DFT results

At the r²SCAN+rVV10 with HSE06 band edges level, a tetragonal MgF2(110)/cubic Li2Te(110) junction shows a valence band offset of MgF2 with respect to Li2Te of -6.02 eV and a conduction band offset of MgF2 with respect to Li2Te of 0.69 eV. According to r²SCAN+rVV10, P63/mmc AuSn(10-11) on F-43m GaAs(110) (remark: this method failed a lab check: work of separation) has an interfacial work of separation of 0.95 J/m2. At the r²SCAN+rVV10 level, TaN(10-10) [P-62m] deposited on triclinic Ca2V2O7(001) (remark: this method failed a lab check: work of separation) shows an interfacial work of separation of 2.62 J/m2. At the r²SCAN+rVV10 with HSE06 band edges level, ML GaSe contacted by Au(110) (remark: this method failed a lab check: a barrier's change between two contacts, against spectra) shows an electron injection barrier of 0.809 eV and a hole injection barrier of 2.179 eV. According to r²SCAN+rVV10 with HSE06 band edges, a tetragonal CdSnP2(110)/tetragonal ZnGeAs2(110) junction (remark: not checked against measurements) has a valence band offset of CdSnP2 with respect to ZnGeAs2 of -0.41 eV and a conduction band offset of CdSnP2 with respect to ZnGeAs2 of -0.24 eV. According to r²SCAN+rVV10 with HSE06 band edges, I4/mcm CuAl2(110) on Fm-3m K2Te(111) (remark: this method failed a lab check: a barrier's change between two metals on one substrate) has an electron injection barrier of 1.35 eV and a hole injection barrier of 1.43 eV. According to r²SCAN+rVV10 with HSE06 band edges, a cubic AlP(110)/tetragonal Ga2AsP(112) [zincblende (110)] junction, lattice match 2 (remark: not checked against measurements) has a valence band offset of AlP with respect to Ga2AsP of -1.02 eV and a conduction band offset of AlP with respect to Ga2AsP of -0.52 eV. At the r²SCAN+rVV10 with HSE06 band edges level, an orthorhombic GeAsSe(001)/tetragonal AgYTe2(001) junction shows a valence band offset of GeAsSe with respect to AgYTe2 of -1.06 eV and a conduction band offset of GeAsSe with respect to AgYTe2 of -0.22 eV.